DFT results

crystal  system  theory  remark  result
α-cristobalite SiO2(101) with 4.9 single silanols per nm²  band of the Hf-O stretch of OH bonded to Hf (the 3rd highest in wavenumber of 3 such; 2 modes per cell) at the reacting site after the step O-HfCl(OH)2* + H2O → O-Hf(OH)3* + HCl (earlier: HfCl4 binds at O-H and loses Cl as HCl, then H2O replaces the grafted group's Cl with OH, releasing HCl (twice)), 1.6 nm² cell  DFT-PBEsol  such values missed their lab check in r2SCAN+rVV10; the product may have lower forms; less sure, as it couples to atoms that were held  mean harmonic wavenumber weighted by IR intensity 539 1/cm
amorphous InGaZnO4 surface with 6.9 OH groups per nm²  band of the bend of OH bonded to Ga (mixed with the rock of CH3 bonded to Si; one mode per cell) at the reacting site after the step O-H* + SiMe3(NMe2) → O-SiMe3* + HNMe2, simulation cell of 1.2 nm²  DFT-PBEsol  such values missed their lab check in r2SCAN+rVV10; one small patch, and a learned potential made the glass; the product may have lower forms  ω_harm 834 1/cm
β-Si3N4(0001) with 6.0 NH2 and 6.0 NH per nm²  band of the N-H stretch of weakly hydrogen-bonded NH bonded to two Si (3 modes per cell) at the reacting site before the step N-H* + HfI4 → N-HfI3* + HI, 1.5 nm² cell  DFT-PBEsol  such values missed their lab check in r2SCAN+rVV10  mean harmonic wavenumber weighted by IR intensity 3161 1/cm
bare Mo(110)  band of the C-C stretch of CH3 bonded to C (mixed with the bend of CH bonded to two C and two Mo; C-C stretch of C bonded to three C and Mo; one mode per cell) at the reacting site after the step Pt(MeCp)Me3 → Pt(MeCp)Me2* + Me*, 1.1 nm² cell  DFT-PBEsol  such values missed their lab check in r2SCAN+rVV10; other bonds also changed, which the equation doesn't show; the product may have lower forms  ω_harm 1286 1/cm
uncovered (111) face of iridium  loss peak (mostly the C-H stretch of CH3 bonded to O) in the infrared difference spectrum (after less before, reacting groups only, field normal to the surface, 20 cm-1 line width) of the step OMe* + H* → MeOH (earlier: MeOH dissociates at a bond to H), simulation cell of 1.0 nm²  r2SCAN+rVV10  such values missed their lab check in r2SCAN+rVV10; the product may have lower forms  ω_harm 3031 1/cm
Si(100)-(2×1) with 0.5 ML NH2 and 0.5 ML H (one of each on every dimer, NH2 all on one side of the row)  band of the Si-H stretch of SiH bonded to three Si (one mode per cell) at the reacting site after the step N-H* + Hf(NEtMe)4 → N-Hf(NEtMe)3* + HNEtMe, simulation cell of 1.2 nm²  rev-vdW-DF2  the product may have lower forms  ω_harm 2102 1/cm
AlN(0001) with 0.75 ML OH and 0.25 ML H2O on the top-layer Al atoms  band of the Al-O stretch of OH2 bonded to Al (mixed with the motion of the slab's own bonds; 3 modes per cell), simulation cell of 1.0 nm²  DFT-PBEsol  the slab has an unscreened polarization field  mean harmonic wavenumber weighted by IR intensity 605 1/cm
sapphire (Al2O3)  complex formed by a C atom occupying an Al lattice site and a Ga atom occupying an Al lattice site, charge +3, C1 symmetry, local vibrational mode: the 2nd highest of 3  DFT-r2SCAN  its lab check passed, but had no case like this  harmonic vibrational wavenumber 1381 1/cm; harmonic vibrational wavenumber after ¹²C → ¹³C isotopic substitution of the defect's C 1341 1/cm
monoclinic ZrO2  complex formed by a Sc atom occupying a Zr lattice site and a Si atom occupying a Zr lattice site, charge -1, C1 symmetry, local vibrational mode: the 3rd highest of 3, mainly a stretch of O-Si  DFT-r2SCAN  its lab check passed, but had no case like this  harmonic vibrational wavenumber 856 1/cm; harmonic frequency with the defect's ²⁸Si replaced by ³⁰Si 846 1/cm
H-terminated Ge(111) (one H per surface Ge atom)  band of the rock of CH3 bonded to N (mixed with the antisymmetric N-C stretch of CH3 bonded to N; the 3rd highest in wavenumber of 3 such; 6 modes per cell) at the reacting site after the step Ge-H* + Hf(NMe2)4 → Ge-Hf(NMe2)3* + HNMe2, simulation cell of 1.2 nm²  DFT-PBEsol  the product may have lower forms  mean harmonic wavenumber weighted by IR intensity 1039 1/cm
(-111) facet of monoclinic HfO2 hydroxylated to 2.3 terminal and 2.3 bridging OH sites per nm²  band of the antisymmetric Mo-C stretch of C bonded to Mo and O (the lower in wavenumber of 2 such; 2 modes per cell) at the reacting site after the step Mo(CO)6 → Mo(CO)5* + CO, simulation cell of 1.3 nm²  DFT-PBEsol  such values missed their lab check in r2SCAN+rVV10; the product may have lower forms  mean harmonic wavenumber weighted by IR intensity 377 1/cm